According to r²SCAN, Pt2MgSr8 (space group C2/m) has a mean Bader charge (Sr) of 0.97 e, a mean Bader charge (Mg) of -2.16 e and a mean Bader charge (Pt) of -2.82 e.
According to r²SCAN, Cu2SrS2 (space group Pnma) has a mean Bader charge (Sr) of 1.50 e, a mean Bader charge (Cu) of 0.40 e and a mean Bader charge (S) of -1.15 e.